{"formula": "Hf2Pt9Ga", "sg": "#123", "case": "neutral Ga-on-Pt antisite (Ga_Pt) (site 3 of 4), 24-atom cell, chemical potentials of the pure elements", "xc": "DFT-r2SCAN", "E_form [eV]": 1.28}
{"formula": "LiF2H", "sg": "#166", "case": "neutral F vacancy defect (Vac_F), 32-atom cell, chemical potentials of the pure elements", "xc": "SevenNet-l3i5 (machine-learned potential)", "E_form [eV]": 6.20}
{"formula": "CoNi3Cu2Al6", "sg": "#38", "case": "neutral Cu vacancy defect (Vac_Cu) (14-fold site), 24-atom cell, chemical potentials of the pure elements", "xc": "DFT-r2SCAN", "E_form [eV]": 0.47}
{"formula": "ordered CdS0.5Te0.5", "sg": "#156", "case": "neutral Te interstitial (Te_i), 36-atom cell, chemical potentials of the pure elements", "xc": "DFT (LDA)", "remark": "doubtful: it includes the strain energy of another functional's geometry", "E_form [eV]": 1.01}
{"formula": "Sc4S3", "sg": "Cmmm", "case": "neutral S vacancy (site 1 of 2), 28-atom cell, Sc-rich", "xc": "DFT-PBEsol", "E_form [eV]": 0.76}
{"formula": "In2Ga4AlSb7", "sg": "Imm2", "case": "neutral In-on-Sb antisite (next to 1 Al and 3 Ga), 28-atom cell, from the pure elements", "xc": "DFT-PBEsol", "E_form [eV]": 1.42}
{"formula": "Zr5N5O2", "sg": "#12", "case": "neutral N interstitial (N_i), 36-atom cell, chemical potentials of the pure elements", "xc": "optPBE-vdW", "remark": "doubtful: it includes the strain energy of another functional's geometry", "E_form [eV]": 2.36}
{"formula": "TaCrGaC", "sg": "#187", "case": "neutral Cr vacancy defect (Vac_Cr), 32-atom cell, chemical potentials of the pure elements", "xc": "MACE-MPA-0 (machine-learned potential)", "E_form [eV]": 2.16}
{"formula": "Mg3Cd2Zn2O7", "sg": "#8", "case": "neutral Cd-on-Zn antisite (Cd_Zn) (site 2 of 2), 42-atom cell, chemical potentials of the pure elements", "xc": "DFT (LDA)", "remark": "doubtful: it includes the strain energy of another functional's geometry", "E_form [eV]": 0.93}
{"formula": "Ta2WAl", "sg": "P4/mmm", "case": "neutral Ta-on-W antisite, 32-atom cell, from the pure elements", "xc": "DFT-HSE06", "remark": "doubtful: it includes the strain energy of another functional's geometry", "E_form [eV]": 0.00}
{"formula": "CaHfV2O8", "sg": "I-4m2", "case": "neutral V vacancy (site 1 of 2), 36-atom cell, from the pure elements", "xc": "DFT-HSE06", "remark": "doubtful: it includes the strain energy of another functional's geometry", "E_form [eV]": 13.44}
{"formula": "CaCu6Al6", "sg": "#12", "case": "neutral Al vacancy defect (Vac_Al) (site 2 of 3), 26-atom cell, chemical potentials of the pure elements", "xc": "DFT-PBEsol", "E_form [eV]": 1.98}